Calculated properties

crystal & system & functional & remark & isotropic ⁷³Ge hyperfine coupling a [MHz] & axial ⁷³Ge hyperfine coupling b (A∥ = a + 2b) [MHz] \\
\hline
diamond-cubic Ge & Si_Ge–N_Ge, at the measured lattice, charge 0, spin 1/2, about Cs symmetry, nucleus: Ge with 4 Ge at 2.45 Å, 4.0 Å from the atom with the most spin, mean of 2 alike & r2SCAN on HSE06 geometries & the isotropic part lacks core polarization & -13.3 & -2.09 \\